Calculated properties

Calculations on hexagonal Cu$_5$Mo (space group P6$_3$22, no. 182) with PET-MAD-S 1.6 (machine-learned potential) yield a C44 of 32.15 GPa, a ν (Hill average) of 0.358, a longitudinal sound velocity v$_l$ (polycrystalline) of 5.003 km s⁻¹, a polycrystalline transverse sound velocity of 2.352 km s⁻¹ and a Θ$_D$ (elastic) of 341.3 K.
Calculations on monoclinic Al$_3$In$_3$Au$_2$Co$_2$ (space group Pm, no. 6) with DFT (PBE) (remark: doubtful) yield an average DOS within approximately ±0.2 eV of the Fermi level of 0.349 states/eV per atom.
Calculations on beta-trigermanium tetranitride (space group P6$_3$/m, no. 176) with WC yield an orientationally averaged effective hole mass (harmonic average) of 5.896 mₑ.
Calculations on Mg2ZnSe2Te (space group Immm) with PET-OMat-S (machine-learned potential) yield a V/N of 22.3 Å^3/atom.
With HSE06@PBE, we obtain for tetragonal SiGe (space group I-4m2, no. 119) a theoretical smallest valence-to-conduction band gap at the same k-point of 1.123 eV.
Calculations on tetragonal ZrHfSi$_2$O$_8$ (space group I-4m2, no. 119) ((001)-plane biaxial strain: +1.5%) with DFT (PBEsol) yield an a of 6.706 angstrom, a lattice parameter c of 5.933 angstrom, a mass density of 5.649 g/cm3, an avg. NN distance r$_{NN}$ of 1.730 angstrom, a smallest first-neighbour distance of zirconium of 2.159 angstrom and a longest Zr–X distance (X = first-shell neighbor) of 2.249 angstrom.
With r2SCANh, we obtain for Ge4ScBi3Te10 (space group Pm) (+1.5% biaxial strain in the (001) plane, other dimensions held) (remark: doubtful: the step to a band edge, which was taken from another method's bands, may not hold here) a theoretical E$_g$ of 1.06 eV.
Calculations on tetragonal Ti$_3$ZrO$_8$ (space group P-4m2, no. 115) ((110)-plane biaxial strain: -3.6%) with rev-vdW-DF2 yield a strain energy per atom of 20.67 meV per atom and an avg. in-plane stress (+ = tension) of -7.454 GPa.